Compound  Space group  Theory  Enthalpy of formation [eV per atom]
PdGaF6  P-1  r2SCAN meta-GGA  -2.1
MgNb2S4  Pnnm  r2SCAN meta-GGA  -1.4
ScSb3S6  P21/m  r²SCAN+rVV10  -0.7
Cs2NaAl3F12  R-3m  r2SCAN meta-GGA  -3.7
La2P3N7  C2/c  r2SCAN meta-GGA  -1.3
ordered Ba0.5Sr0.5Te  R-3m  r²SCAN+rVV10  -2.1
BaLaCuS3  Pnma  r2SCAN meta-GGA  -2.0
BeSiP2  I-42d  r2SCAN meta-GGA  -0.5
KSc(SO4)2  P-3m1  r2SCAN meta-GGA  -2.2
Mn3GaVSe8  R3m  r2SCAN meta-GGA  -0.8
AgCr3O8  C2/m  r²SCAN+U  -1.6
MgZn2Te3  Cc  r²SCAN+rVV10  -0.7
Ag3CrF8  C222  r²SCAN+U  -1.8
Y5Pt2O12  C2/m  r2SCAN meta-GGA  -2.8
Sr3Ga2N4  Pnna  r2SCAN meta-GGA  -0.8
tantalum trisulphide  P2_1/m  r²SCAN+rVV10  -1.0
ZrSeS  P3m1  r²SCAN+rVV10  -1.7
lithium platinate  C2/m  r2SCAN meta-GGA  -1.5
BaBAsS4  Pnma  r²SCAN+rVV10  -1.0
Ba2ZrTiO6  Fm-3m  r2SCAN meta-GGA  -3.5
Ag6SiO4(SeO4)  I4_1/amd  r2SCAN meta-GGA  -0.9
K2La2Ti3O10  I4/mmm  r2SCAN meta-GGA  -3.3
Mg2Ti3O8  C2/m  r2SCAN meta-GGA  -3.2
CuBeGaSe3  Cm  r2SCAN meta-GGA  -0.7
K4Zr5O12  P-3m1  r2SCAN meta-GGA  -3.2
Ag2CuSbS4  I-42m  r2SCAN meta-GGA  -0.2
Ti3PdAu  I4mm  r2SCAN meta-GGA  -0.4
Zn3WN4  I-42m  r2SCAN meta-GGA  -0.4
CuMnInTe3  Cm  r²SCAN+rVV10  -0.4
Bi2Ta3S6  P6_3/mcm  r2SCAN meta-GGA  -1.0
MgNH  P6/m  r2SCAN meta-GGA  -0.7
GdBi2O4Br  P4/mmm  r2SCAN meta-GGA  -2.1